First-principles data

r2SCAN+U run on CrInCs2Cl6 [Fm-3m] finished: density = 3.55 g cm⁻³, decomposition energy (negative if stable) = 25 meV atom⁻¹
DFT (PBE) run on MnCu2 [Fd-3m] finished: density = 7.70 g cm⁻³, decomposition energy (negative if stable) = 128 meV atom⁻¹, atomization energy per atom = 3.53 eV/atom, N(E_F) = 0.63 per eV per atom
r2SCAN+D4 run on Bi2Sb4Te7Se2 [P-3m1] finished: density = 6.71 g cm⁻³, decomposition energy (negative if stable) = 17 meV atom⁻¹
r2SCAN+rVV10 run on Ba4Sb2IBr [R-3m] finished: density = 4.79 g cm⁻³, decomposition energy (negative if stable) = 9 meV atom⁻¹, atomization energy per atom = 3.91 eV/atom
DFT (r2SCAN) run on FeTlCs2F6 [Fm-3m] finished: density = 5.43 g cm⁻³, decomposition energy (negative if stable) = -17 meV atom⁻¹, atomization energy per atom = 4.05 eV/atom
r2SCAN+rVV10 run on Tl4RbCl5 [P4/m] finished: density = 6.47 g cm⁻³, decomposition energy (negative if stable) = 1 meV atom⁻¹, atomization energy per atom = 3.11 eV/atom
r2SCAN+U run on Ni2NaTeO6 [C222_1] finished: density = 4.63 g cm⁻³, decomposition energy (negative if stable) = 37 meV atom⁻¹
DFT (r2SCAN) run on VCaN2 [P2_1/m] finished: density = 3.96 g cm⁻³, decomposition energy (negative if stable) = 85 meV atom⁻¹, atomization energy per atom = 5.40 eV/atom
r2SCAN+rVV10 run on MnCuRb2Cl6 [P4/mbm] finished: density = 3.47 g cm⁻³, atomization energy per atom = 3.43 eV/atom, N(E_F) = 0.064 per eV per atom
DFT (r2SCAN) run on AuMgLi2 [F-43m] finished: density = 5.92 g cm⁻³, decomposition energy (negative if stable) = 6 meV atom⁻¹, atomization energy per atom = 2.51 eV/atom, N(E_F) = 0.35 per eV per atom
DFT (PBE) run on IrSr2LiO6 [I4/m] finished: density = 6.27 g cm⁻³, decomposition energy (negative if stable) = -91 meV atom⁻¹, atomization energy per atom = 4.93 eV/atom, N(E_F) = 0.63 per eV per atom
DFT (PBE) run on NaB6 [Pm-3m] finished: density = 2.02 g cm⁻³, decomposition energy (negative if stable) = 35 meV atom⁻¹, atomization energy per atom = 5.53 eV/atom, N(E_F) = 0.17 per eV per atom [observed: NaB6 (phase not stated): density = 2.12 g/cm³ (300 K, pycnometric)]
r2SCAN+rVV10 run on GeF2 [P2_13] finished: density = 3.70 g cm⁻³, decomposition energy (negative if stable) = 178 meV atom⁻¹, atomization energy per atom = 3.99 eV/atom [observed: GeF2 (P212121): cohesive energy = 4.19 eV per atom (heats of formation); GeF2 (orthorhombic, P212121): density = 3.64 g/cm³ (298 K)]
r2SCAN+D4 run on CdZn(OH)4 [P21] finished: density = 4.58 g cm⁻³, decomposition energy (negative if stable) = 33 meV atom⁻¹
DFT (r2SCAN) run on KCaSb [F-43m] finished: density = 2.85 g cm⁻³, decomposition energy (negative if stable) = 144 meV atom⁻¹, atomization energy per atom = 2.67 eV/atom
DFT (r2SCAN) run on AuBa2 [Pnma] finished: density = 6.53 g cm⁻³, decomposition energy (negative if stable) = 45 meV atom⁻¹, atomization energy per atom = 3.02 eV/atom, N(E_F) = 1.14 per eV per atom